Simulation summary

| Crystal | Symmetry | Case | Functional | Remark | Result |
|---|---|---|---|---|---|
| Ba$_{2}$Pt$_{6}$SnGe | C2/m | neutral Ge self-interstitial ($\mathrm{Ge_{i}}$), 30-site supercell, all Δμ = 0 relative to the elemental phases | HSE06 | doubtful: it includes the strain energy of another functional's geometry | formation enthalpy 0.05 eV |
| Sr$_{2}$CaAu$_{2}$ | P4/mbm | - | MS-PBEl | doubtful: it includes the strain energy of another functional's geometry | formation energy per atom -0.63 eV atom⁻¹ |
| Cu$_{3}$AgZn$_{2}$Si$_{2}$S$_{8}$ | P1 | - | HSE12s | - | calculated band gap E$_{g}$ 2.84 eV |
| HfWSi | Pnma | Ge substituting for Si, 1 in 8 | PET-OMAD-S (machine-learned potential) | - | energy of substitution 0.53 eV |